Calculated properties

reaction Rh(cod)* → Rh(cyclo[CH2CH2CHCHCH2CHCHCH])* + H* on Rh(111) precovered with 4.0 N per nm², 1.01 nm² cell, cod: 1,5-cyclooctadiene by RPBE//rev-vdW-DF2 (remark: the barrier may be too low, as DFT didn't follow the whole path) → activation barrier relative to the adsorbed reactant 1.32 eV, reverse activation barrier from the separately adsorbed products 0.58 eV, coverage-induced shift of the transition-state energy from its clean-surface value, both relative to the gas phase -0.36 eV
the reaction Ru(C6H6)* → Ru* + C6H6* on Ru/Si-terminated CsCl-type RuSi(110) by r²SCAN+rVV10//rev-vdW-DF2 (remark: the same calculation in rev-vdW-DF2 missed its lab check; only an estimate, as no saddle converged) → activation barrier relative to the adsorbed reactant 1.85 eV
Al(N(CH3)2)(acac)* dissociation into Al(acac)* and N(CH3)2* on Al/Rh-terminated RhAl(110), acac: acetylacetonate by r²SCAN+rVV10//rev-vdW-DF2 (remark: the same calculation in rev-vdW-DF2 missed its lab check) → activation barrier relative to the adsorbed reactant 1.16 eV
loss of one F ligand from Al(CH3CH(CH2)CH3)F2* to form Al(CH3CH(CH2)CH3)F* and F* on Al3Ta(110) with Al termination by optB88-vdW//rev-vdW-DF2 (remark: the same calculation in rev-vdW-DF2 missed its lab check) → activation barrier relative to the adsorbed reactant 0.76 eV, saddle-point energy with respect to the gaseous reactant -1.54 eV
the reaction cyclo[C(C(CH2)2)CH(O)CHC(C)CHCH]* → cyclo[C(C(CH)(CH2))CH(O)CHC(C)CHCH]* + H* on Ru(0001) by optB88-vdW//rev-vdW-DF2 (remark: the same calculation in rev-vdW-DF2 missed its lab check) → activation barrier relative to the adsorbed reactant 1.05 eV
CH3CH2CHC_ads → CH3CHCHC_ads + H_ads on silicon-terminated CoSi2(111) by RPBE//rev-vdW-DF2 → activation barrier relative to the adsorbed reactant 1.07 eV
IrCl(CO)2* dissociation to Ir(CO)2* + Cl* at the (111) surface of iridium by r²SCAN+rVV10//rev-vdW-DF2 (remark: the same calculation in rev-vdW-DF2 missed its lab check) → activation barrier relative to the adsorbed reactant 0.38 eV
dissociation of adsorbed CH3CHCH2 into adsorbed CH3CHCH and H on the Al/Co-terminated CoAl(110) surface by r²SCAN+rVV10//rev-vdW-DF2 (remark: the same calculation in rev-vdW-DF2 missed its lab check; the slab's lower magnetic state isn't used) → activation barrier relative to the adsorbed reactant 0.27 eV, saddle-point energy with respect to the gaseous reactant -1.40 eV
Mo(C2H5)F3* dissociation to Mo(C2H5)F2* + F* at the (110) surface of molybdenum by r²SCAN+rVV10//rev-vdW-DF2 (remark: the same calculation in rev-vdW-DF2 missed its lab check; the saddle has no imaginary mode on a rigid slab) → activation barrier relative to the adsorbed reactant 0.52 eV
the reaction CH2OH* → HCHO* + H* on Si-terminated hexagonal MoSi2(10-11) by RPBE//rev-vdW-DF2 (remark: the surface itself rearranges) → activation barrier relative to the adsorbed reactant 0.63 eV
BCl2* dissociation to BCl* + Cl* at the (110) surface of tungsten by r²SCAN+rVV10//rev-vdW-DF2 (remark: the same calculation in rev-vdW-DF2 missed its lab check) → activation barrier relative to the adsorbed reactant 0.06 eV
SiHN(CH3)2* → N(CH3)2* + SiH* on Si-terminated NiSi2(111) by RPBE//rev-vdW-DF2 → activation barrier relative to the adsorbed reactant 0.34 eV
NO* dissociation to N* and O* on the Al-terminated RuAl(100) surface by optB88-vdW//rev-vdW-DF2 (remark: the same calculation in rev-vdW-DF2 missed its lab check) → activation barrier relative to the adsorbed reactant 0.00 eV
elementary step Ta(NH2)* → Ta(NH)* + H* on the N-terminated (10-11) surface of ε-phase TaN by rev-vdW-DF2 (remark: this method missed its lab check) → activation barrier relative to the adsorbed reactant 0.92 eV
surface decomposition of CH4* to CH3* + H* on the Si termination of TiSi2(111) in the C54 phase by optB88-vdW//rev-vdW-DF2 (remark: the same calculation in rev-vdW-DF2 missed its lab check) → activation barrier relative to the adsorbed reactant 1.46 eV, saddle-point energy with respect to the gaseous reactant 1.29 eV
AlH(CH3)* → AlH* + CH3* on Al/Ni-terminated NiAl(110) by rev-vdW-DF2 (remark: this method missed its lab check) → activation barrier relative to the adsorbed reactant 1.00 eV